One impact of a neutral 15 eV He atom on clean W(100) surface (0° off-normal, 0 K slab, initial line of flight 1.81 and 1.89 Å from two W atoms of the top layer, depth z positive into the slab from the outermost host atom) was studied in r2SCAN molecular dynamics (remark: one trajectory, not a mean), where its distance from the impinging particle to its closest neighbor after 16.3 fs of simulation time equals 1.37 Å, its distance from the impinging particle to its closest neighbor after 19.9 fs of simulation time equals 1.56 Å, its distance from the impinging particle to its closest neighbor after 46.5 fs of simulation time equals 1.25 Å, its distance from the impinging particle to its closest neighbor after 56.4 fs of simulation time equals 1.29 Å, its distance from the impinging particle to its closest neighbor after 124.6 fs of simulation time equals 1.79 Å and its distance from the impinging particle to its closest neighbor after 195.7 fs of simulation time equals 1.73 Å.
Within r2SCAN molecular dynamics, one impact of a neutral 15 eV Ar atom on monolayer of MoS2 (incident along the normal, aimed at a point 0.1 Å from the highest atom, which is S, on a line that passes 0.10 Å from S at the top and 1.73 Å from Mo 1.6 Å below the top, slab at 0 K, depths below the host's highest atom, negative above it) (remark: one trajectory, not a mean) is found to have a distance from the impinging particle to its closest neighbor after 94.8 fs of simulation time of 2.97 Å, a distance from the impinging particle to its closest neighbor after 124.6 fs of simulation time of 3.47 Å and a distance from the impinging particle to its closest neighbor after 150 fs of simulation time of 4.18 Å.
One impact of a neutral 25 eV F atom on fluorinated (-111) surface of monoclinic HfO₂ with 18.3 fluorine atoms per square nanometer (projectile launched perpendicular to the surface, aimed to miss fluorine at height 1.0 Å by 1.14 Å and hafnium at depth 0.5 Å by 1.30 Å, 0 K substrate, negative depths lie above the highest host atom) was studied in r2SCAN molecular dynamics (remark: one trajectory, not a mean), where its distance from the impinging particle to its closest neighbor after 0.6 fs of simulation time equals 2.82 Å, its distance from the impinging particle to its closest neighbor after 4.5 fs of simulation time equals 2.26 Å, its distance from the impinging particle to its closest neighbor after 8.5 fs of simulation time equals 1.75 Å, its distance from the impinging particle to its closest neighbor after 12.6 fs of simulation time equals 1.39 Å, its distance from the impinging particle to its closest neighbor after 17 fs of simulation time equals 1.53 Å and its distance from the impinging particle to its closest neighbor after 21.6 fs of simulation time equals 1.76 Å.
One impact of a neutral 25 eV Ar atom on rearranged configuration of F- and NH-bearing amorphous Si₃N₄ (incident along the normal, aimed at a point 0.1 Å from the middle of the widest gap between the top atoms, on a line that passes 0.24 Å from H 1.7 Å below the top and 0.37 Å from N 2.5 Å below the top, slab at 0 K, depths below the host's highest atom, negative above it) was studied in r2SCAN molecular dynamics (remark: one trajectory, not a mean; a learned potential made the glass), where its distance from the impinging particle to its closest neighbor after 41.4 fs of simulation time equals 2.39 Å, its distance from the impinging particle to its closest neighbor after 57.8 fs of simulation time equals 1.83 Å, its distance from the impinging particle to its closest neighbor after 97.6 fs of simulation time equals 2.20 Å, its distance from the impinging particle to its closest neighbor after 144.1 fs of simulation time equals 2.11 Å, its distance from the impinging particle to its closest neighbor after 184.5 fs of simulation time equals 2.42 Å and its distance from the impinging particle to its closest neighbor after 224 fs of simulation time equals 3.32 Å.